Calculated properties

formula; case; functional; remark; energy change on moving the solute from its most stable site in bulk Mo to this site (negative if bound) [eV]
interstitial C at the asymmetric 48.9° grain boundary (1 -4 0)/(-10 -2 7) (Σ51) in bcc Mo; site ranked 37 of 123 from the most stable by a learned potential, 0.81 solute atoms per nm²; r2SCAN; "not checked against measurements; the solute changed the boundary's structure"; -1.44